diffusion of the interstitial H along the Σ3 (111)[1-10] symmetric tilt grain boundary in CsCl-type RhAl / DFT (PBEsol) (remark: not checked against measurements) / E_seg relative to the same defect in bulk RhAl (negative = bound): -0.99 eV